Calculated properties

formula; symmetry; case; theory; remark; specific surface energy [J m⁻²]
WCu4Al3; P4/mmm; (110) surface, 7.8 Å film; DFT (PBEsol); -; 1.54
Sr3Ca5 (11-20); No. 166; film 8.0 angstroms in thickness; HSE06 hybrid DFT; doubtful: it includes the strain energy of another functional's geometry; 0.45
HfZr2Ru3 (10-10); No. 164; film 3.9 angstroms in thickness; HSE06 hybrid DFT; doubtful: it includes the strain energy of another functional's geometry; 2.71
TiCuAl2 (11-20); No. 166; film 7.1 angstroms in thickness; PET-OMAD-S (machine-learned potential); -; 1.44